| formula | symmetry | system | theory | remark | result |
|---|---|---|---|---|---|
| bare Si(100), with buckled dimers (p(2×2)) | - | one impact of a neutral 35 eV Ar atom, incident along the normal, on a line that passes 1.79 Å from Si at the top and 0.84 Å from Si 1.4 Å below the top, slab at 0 K, depths below the host's highest atom, negative above it | r2SCAN molecular dynamics | one trajectory, not a mean | distance from the projectile to its nearest atom (at 1 fs) 3.77 Å; distance from the projectile to its nearest atom (at 6 fs) 3.21 Å; distance from the projectile to its nearest atom (at 11 fs) 2.70 Å; distance from the projectile to its nearest atom (at 16.1 fs) 2.29 Å; distance from the projectile to its nearest atom (at 21.3 fs) 2.04 Å; distance from the projectile to its nearest atom (at 26.9 fs) 1.82 Å |
| [Cu(HO₂)₂(H₂O)₃](aq) | - | square pyramidal, doublet, ligand bound by 2 O, protonated at O ×2; ligand, in any protonation state: peroxide | B3LYP-D4/C-PCM with no outer waters | - | O-H bond length of the most positive H 0.971 Å; zero-point energy 280.5 kJ/mol; coordination number of Cu 5 |
| indium gallium zinc oxide | P2/m, #10 | P_O, ordered cations, ground-state configuration in each charge state | hybrid DFT (HSE06) | not checked against measurements | lowest principal value of the elastic dipole (positive if it expands the crystal) (charge +1, Fermi level at the valence band top) 8.7 eV; middle principal value of the elastic dipole (positive if it expands the crystal) (charge +1, Fermi level at the valence band top) 17.4 eV; highest principal value of the elastic dipole (positive if it expands the crystal) (charge +1, Fermi level at the valence band top) 33.1 eV |
| clean Ni(100) surface | - | etch step HCl(g) → Cl (on 4 Ni) + H (on 2 Ni) (HCl breaking its H-Cl bond), A = 0.96 nm² per surface cell | r2SCAN+rVV10 | - | zero-point correction to the reaction energy (from the separated reactants to the product) 0.01 eV |
| OH-terminated amorphous Al₂O₃ (7.2 OH nm⁻²) | - | full inhibitor layer of (dimethylamino)dimethyl(octyl)silane (bound by SiMe2(nOct)(NMe2) + H* → SiC10H23* + C2H7N), A = 1.11 nm², θ = 2.7 molecules nm⁻² | ωB97M-V//r2SCAN+rVV10 | r2SCAN+rVV10 missed its lab check on layers' densities and losses; one patch of a glass that a learned potential made; the slab has a lower form | mean reaction energy per molecule -1.49 eV; reaction energy of putting back the most weakly held molecule -1.47 eV |
| surface reaction SiH₃N(CH₃)₂(ad) → N(CH₃)₂(ad) + SiH₃(ad) on Si-terminated MoSi₂(101̄1) (hexagonal phase) | - | - | RPBE//rev-vdW-DF2 | not checked against measurements | reaction energy (each species adsorbed separately) -0.73 eV |
| Ti(CH₃)F₃(ads) → TiF₃(ads) + CH₃(ads) on γ-TiAl(110) with Al termination | - | - | optB88-vdW//rev-vdW-DF2 | this method puts whole depositions too far uphill | reaction energy (each species adsorbed separately) 0.65 eV |
| Al₀.₇₅Sc₀.₂₅N (wurtzite), Y content 8.33% of cation sites | - | (0001) film, in-plane biaxial strain +1%, a single quasi-random Al₃₂Sc₁₂Y₄N₄₈ configuration | DFT (PBEsol) | not checked against measurements | longitudinal sound speed along c at open circuit 8.26 km/s |
| amorphous indium gallium zinc oxide with an atomic ratio of In:Ga:Zn = 4:1:1 | - | O atom (neighbours Ga at 1.86 Å (which has 4 O), In at 2.05 Å (5 O), In at 2.10 Å (5 O)), defect-free, melt-quenched sample 3, broadened by 1 eV, energy scale aligned to the experimental peak of ZnO | LAK with a full core hole on r2SCAN geometries | not checked against measurements; a learned potential made the glass | peak cross-section of the O K-edge absorption (1st of 5 peaks) 0.99 Mb; peak cross-section of the O K-edge absorption (2nd of 5 peaks) 0.66 Mb; peak cross-section of the O K-edge absorption (3rd of 5 peaks) 0.50 Mb; peak cross-section of the O K-edge absorption (4th of 5 peaks) 0.53 Mb; peak cross-section of the O K-edge absorption (5th of 5 peaks) 0.45 Mb |
| 4H-carborundum | - | Oᵢ–Fᵢ complex, 4H polytype, charge -1, on the C site with 4 Si at 1.88 to 1.90 Å, atom: F with 3 Si at 1.86 to 1.99 Å, 1 O at 2.21 Å and 5 C at 2.29 to 2.33 Å, part of the defect | r2SCAN ΔSCF | such values missed their lab check, which had only other elements | core-level F 1s binding-energy shift (relative to F on C's site at charge +1) -3.02 eV; initial-state part of the F 1s shift (relative to F on C's site at charge +1) -3.06 eV; final-state (screening) part of the F 1s shift (relative to F on C's site at charge +1) 0.04 eV |
| an extra Ga atom in amorphous Si2N2O | - | charge +1, Fermi level at mid-gap, mean over cells' lowest sites | HSE06 on r2SCAN geometries | not checked against measurements; a learned potential made the glass; the guest binds to a flaw of the glass in some cells | solution energy (against a free Ga atom) -1.69 eV |
| TiN(111) terminated by a full O overlayer where the next N plane would sit, with one H per three O | - | trimethoxy(propyl)silane adsorbed, slab cell with a surface area of 0.93 nm² | transition-state theory on rev-vdW-DF2//r2SCAN+rVV10 | not checked against measurements; includes a surface proton's move | Arrhenius activation energy of molecular desorption (250 °C) 1.07 eV; log10 of the rate constant of molecular desorption in s⁻¹ (150 °C) 6.6; log10 of the rate constant of molecular desorption in s⁻¹ (250 °C) 9.0; log10 of the rate constant of molecular desorption in s⁻¹ (350 °C) 10.7; log10 of the rate constant of molecular desorption in s⁻¹ (450 °C) 11.9 |
| the reaction Ru(CH2CHCH2)2(cod)* → Ru(CH2CHCH2)(CH2CCH2)(cod)* + H* on Ru(0001) | - | cod: 1,5-cyclooctadiene | rev-vdW-DF2 | this method puts whole depositions too far uphill; a bond is so stretched that an adsorbate may be little more than its pieces | reaction energy (each species adsorbed separately) -2.12 eV |
| TiSi2 | Fddd | He trapped at a vacancy of Ti, He next to 10 Si and 4 Ti | DFT (r2SCAN) | - | vibrational energy ħω of He in the fixed host (lowest of three modes) 57 meV; vibrational energy ħω of He in the fixed host (middle of three modes) 67 meV; vibrational energy ħω of He in the fixed host (highest of three modes) 76 meV |
| 3R-moly disulfide | R3m, #160 | Al_Mo | r2SCAN+rVV10 with HSE06 band edges | this method missed its lab check | highest stable charge 0.00 e |
| gaseous tetraethoxotitanium (Ti(OEt)4) | - | C atom (bonded to 3 H and C; one of 4 alike), free gas-phase molecule | r2SCAN+rVV10 | - | bond length C-H 1.09 Å; bond length C-C 1.52 Å |